## AgH3C5O3S (P-1)
r2SCAN shifted to the HSE06 gap results
refractive index in the long-wavelength limit: 1.90
high-frequency dielectric constant ε_∞: 3.60
n at 589 nm: 1.97
zero-frequency electronic birefringence Δn(0): 0.334
birefringence Δn at 589 nm: 0.408
V-number: 16

## Ga1 H1 O5 S1 (C2/c)
DFT-r2SCAN results
average Bader charge of Ga: 2.14 e
average Bader charge of H: 0.63 e
average Bader charge of S: 4.14 e
average Bader charge of O: -1.38 e

## chalcopyrite ZnSiSb2
r2SCAN+rVV10 results
B_0: 60 GPa

## Np2 Pa1 S6 (Immm)
DFT-r2SCAN results
average Bader charge of Pa: 2.37 e
average Bader charge of Np: 2.02 e
average Bader charge of S: -1.07 e